When the fluorine–magnesium complex (F_O–Mg_Si) in low quartz (SiO2) is calculated with DFT (r2SCAN), the E(0/-) - E_VBM is 1.39 eV.
We ran r2SCAN with HSE06 band edges on a vanadium atom occupying an indium lattice site in monoclinic Bi3InMo2O12 [#15] (in the growth that favours it most) and found that its defect formation energy at mid-gap is 0.04 eV.